Task: estimate the r2SCAN+rVV10 result for the reaction N-H* + Ti(NMe2)4 → N-Ti(NMe2)3* + HNMe2 (Ti(NMe2)4 = tetrakis(dimethylamido)titanium) on a-Si3N4 with 4.3 NH2/nm² and 4.3 NH/nm² (1.16 nm² cell) (remark: one patch of a glass that a learned potential made; the slab has a lower form).
Answer: d_TS(H–N) of the bond formed in the reaction 1.30 Å, d_TS(Ti–N) of the bond formed in the reaction 2.30 Å, N–H separation at the saddle point for the bond that breaks 1.28 Å, Ti–N separation at the saddle point for the bond that breaks 2.14 Å, TS imaginary frequency (lower bound) 1083 cm^-1 and zero-point energy correction to the transition-state energy relative to the separated reactants -0.03 eV